Computed values

Q: What does ωB97M-V//ωB97X-D3(BJ) give for gaseous MoH2Cl2 (name: dichlorodihydridomolybdenum) (remark: not checked against measurements; a ground state's spin is unsure)?
A: The adiabatic ionisation potential (AIP) for forming the rearranged cation is 8.72 eV.

Q: What does PBE0-D3(BJ) on r2SCAN+rVV10 geometries give for one N2 molecule in hydrogenated a-SiCN containing 21 atom % H (Si46N32C26H28 supercell) (remark: not checked against measurements; the glass is a bond-switching model; for the intact gas, which may also react with the glass; may be too low, as a cell with no path isn't counted; in some cells the gas only turns or shifts at the saddle, or the gas is partly an ion, which semilocal DFT favours, or counted from a lower form of the glass, or the top is approximate, as no saddle converged)?
A: The diffusion energy barrier ΔE_diff (top of the easiest pathway through the glass, with the lowest-energy site as zero), median value for 4 cells is 1.96 eV.

Task: estimate the r2SCAN+rVV10 result for an anatase TiO2 supercell of 8 formula units with 1 Pb substituting for Ti and 2 F for O (most stable of the configurations tested, unstressed P-42m structure) (remark: not checked against measurements).
Answer: effective coordination number (ECoN) of Pb 6, maximum Pb displacement from the ideal position 0.00 angstrom, maximum O displacement from the ideal position 0.70 angstrom and maximum F displacement from the ideal position 0.90 angstrom

Q: What does RPBE on r2SCAN geometries give for shear displacement of 1/3[2-1-10] across the (01-10) slip plane in Ti2AlN (space group P6_3/mmc, #194) (slip between atomic layers separated by 0.86 Å) (remark: not checked against measurements)?
A: The unstable stacking fault energy γ_usf with relaxation only normal to the slip plane is 2753 mJ/m².

Task: estimate the DFT-r2SCAN result for the F–Sn complex (F_O–Sn_Hf) in monoclinic hafnium oxide (charge -1, on the O site with 3 Hf at 2.04 to 2.14 Å, atom: Sn with 6 O at 2.12 to 2.66 Å and 1 F at 2.38 Å, part of the defect).
Answer: QTAIM atomic charge of Sn in the ground state 1.55 e

Task: estimate the r2SCAN+rVV10 result for the reaction RuCp2 → C10H9Ru* + H* (by C-H scission, with the H going to the surface's N; RuCp2 = bis(cyclopentadienyl)ruthenium) at a full inhibitor layer of aniline (bound by aniline → C6H6N* + ½ H2; 4.5 per nm²), less one molecule per cell, on bare TiN(100) surface (supercell area of 1.78 nm²) (remark: not checked against measurements).
Answer: apparent activation energy relative to the separated reactants 1.13 eV, ΔE‡ (from the adsorbed state) 2.49 eV, ΔETS, inhibited minus uninhibited surface, each at its best site 0.90 eV and reaction energy to the adsorbed products, relative to the separated reactants 0.96 eV

Q: What does LAK on r2SCAN geometries give for an O atom (neighbours Ga at 1.84 Å (which has 4 O), Ga at 1.85 Å (4 O), In at 2.16 Å (5 O); 2.94 Å from the defect) at an O vacancy (charge 0; the missing O was bonded to 2 Ga and 1 Zn; nearest metals Zn at 1.4 Å, Ga at 1.7 Å, Ga at 2.8 Å, Ga at 3.6 Å and In at 3.7 Å) in reduced-density amorphous InGaZnO4 (ρ = 5.24 g cm⁻³) (remark: such values missed their lab check; a learned potential made the glass)?
A: The ¹⁷O quadrupole coupling C_Q (eQV_zz/h) is 5.30 MHz and the quadrupolar asymmetry parameter ηQ is 0.44.

Task: estimate the DFT-HSE06 result for wurtzite ZnO doped with 25% Be on the cation sites (cell and ions relaxed to zero stress, one Zn36Be12O48 SQS cell, single ferroelectric domain) (remark: the same calculation in r2SCAN+rVV10 missed its lab check).
Answer: piezoelectric strain coefficient d31 -3.0 pm/V and piezoelectric strain coefficient d15 -6.4 pm/V

Task: estimate the rev-vdW-DF2 result for the reaction CH3C(O)O* → CH3CO* + O* on Rh(111).
Answer: C-O bond length in the transition state (breaking bond) 1.74 angstrom, abs(ν_imag) at the TS, rigid slab 392 cm-1, q_ads(TS), net Bader charge -0.77 e and zero-point vibrational energy correction to the forward reaction barrier -0.07 eV

Task: estimate the DFT-r2SCAN result for half-Heusler MgAuSn (structure optimized with r2SCAN).
Answer: Sharvin conductance per unit area through the (001) plane 0.625 ×10¹⁵ S/m², Sharvin conductance per unit area through the (110) plane 0.614 ×10¹⁵ S/m² and Sharvin conductance per unit area through the (111) plane 0.637 ×10¹⁵ S/m²

Task: estimate the r2SCAN+rVV10 result for the polar Pca2₁ phase of Hf0.5Zr0.5O2 with 6.25 cat.% Gd and compensating vacancies on 1.56% of O sites ((001) layer biaxially strained by -2%, one Hf15Zr15Gd2O63 quasirandom cell, no configurational averaging).
Answer: Gd effective coordination number 6.4, mean bond length at Gd sites 2.279 angstrom, Hf effective coordination number 6.7, mean bond length at Hf sites 2.116 angstrom, Zr effective coordination number 6.6 and mean bond length at Zr sites 2.126 angstrom

Task: estimate the DFT-PBEsol result for RhAl (CsCl prototype), Σ3 (112)[1-10] symmetric tilt grain boundary, Si on Rh site (solute coverage of one atom per 0.87 nm²) (remark: not checked against measurements).
Answer: E_seg at the most stable segregation site, relative to a substitutional site in bulk RhAl (negative if bound) -1.24 eV